DFT results

Q: What does HSE06 hybrid DFT give for the (010) facet of orthorhombic In3AsSb2 in Imm2 (film 6.8 angstroms in thickness)?
A: The VBM depth below vacuum is 5.1 eV.

Q: What does DFT (PBE) give for I_{Se} (site 3 of 3) in a sheet of MoW2S3Se3 (doped with 11.1% iodine) (remark: doubtful)?
A: The VBM depth below vacuum is 4.0 eV.

Measurements on Bi2Te3 (R-3m) find an ionisation energy of 5.3 eV (photoemission threshold).
Task: estimate the r2SCAN+D3(BJ) result for a sheet of Bi2Te3 in R-3m (2 layers).
Answer: VBM depth below vacuum 5.1 eV

Q: What does r2SCAN meta-GGA give for the (100) surface of HfO2 in P42/nmc (3.6 Å film)?
A: The VBM depth below vacuum is 6.4 eV.

Task: estimate the LAK result for the (010) surface of MgSn2O3 in P21/m (4.0 Å film).
Answer: VBM depth below vacuum 5.1 eV

Task: estimate the DFT (PBEsol) result for the (110) facet of tetragonal SnPbTe2 in P4/mmm (film 9.6 angstroms in thickness).
Answer: VBM depth below vacuum 4.1 eV

Q: What does HSE06@PBE give for the (10-10) surface of Cs2ZrF6 in P-3m1 (16.1 Å film)?
A: The VBM depth below vacuum is 9.0 eV.

Q: What does HSE06@PBE give for a freestanding sheet of 4H-tin diselenide (1 monolayer)?
A: The VBM depth below vacuum is 6.4 eV.

Task: estimate the PBE+D3(BJ) result for the (100) facet of orthorhombic GeSiO4 in Pmn21 (film 4.2 angstroms in thickness).
Answer: VBM depth below vacuum 7.3 eV

Task: estimate the r2SCAN+D3(BJ) result for a freestanding sheet of rhombohedral Ga2TeSe in R3m (3L) (remark: doubtful).
Answer: VBM depth below vacuum 4.7 eV

Q: What does DFT (PBEsol) give for the (11-20) facet of norsethite MgBaC2O6 in R-3m (film 10.1 angstroms in thickness)?
A: The VBM depth below vacuum is 6.6 eV.

Task: estimate the optB88-vdW result for the (0001) facet of hexagonal yttrium oxide in P-3m1 (film 17.4 angstroms in thickness).
Answer: VBM depth below vacuum 6.4 eV